According to G0W0 from r2SCAN, hexagonal Y₂O₂S [P3̄m1, no. 164] (start: r²SCAN) has an excess of the least direct gap over the band gap by G0W0 from r2SCAN of 0.10 eV.